DFT results

According to DFT (PBEsol), tetragonal lead(II) titanate (remark: doubtful) has a static dielectric constant of 78. In experiments on it, the static permittivity is 200 (tetragonal perovskite, 298 K).